| crystal | space group | system | method | result |
|---|---|---|---|---|
| Sr2Pd3CuBi4 | P-4m2 | -1.6% uniaxial strain along [100] | HSE06 | average DOS within approximately ±0.2 eV of the Fermi level 0.393 states/eV per atom; uniaxial stress (+ tensile, − compressive) -0.444 GPa |
| InGa3BAs5 | R3m | at 8 GPa | rVV10 | average DOS within approximately ±0.2 eV of the Fermi level 0.034 states/eV per atom |
| Ag4Mg5Tl | P4/mmm | +3% biaxial strain in the (001) plane | PBEsol | average DOS within approximately ±0.2 eV of the Fermi level 0.318 states/eV per atom; average in-plane stress (tensile positive) 1.602 GPa |
| tetragonal PtVGeSi | P4mm | - | LDA | average DOS within approximately ±0.2 eV of the Fermi level 0.647 states/eV per atom |